{"compound": "TlB3O5 (thallium triborate)", "space_group": "C2/c, no. 15", "method": "HSE06", "computed least direct gap [eV]": 4.71, "computed band gap with spin-orbit coupling [eV]": 4.46, "computed least direct gap with spin-orbit coupling [eV]": 4.46}
{"compound": "YPt2Sn", "space_group": "P63/mmc", "method": "r²SCAN", "permittivity at 633 nm (ε1)": -3.2, "permittivity at 633 nm (ε2)": 11}
{"compound": "Cu2Sb2S5", "space_group": "C2/m, no. 12", "method": "r²SCAN+rVV10", "formation energy [eV per atom]": -0.21}
{"compound": "Ti4CaS8", "space_group": "R-3m, no. 166", "method": "r²SCAN", "mean Bader charge (Ca) [e]": 1.47, "mean Bader charge (Ti) [e]": 1.82, "mean Bader charge (S) [e]": -1.09}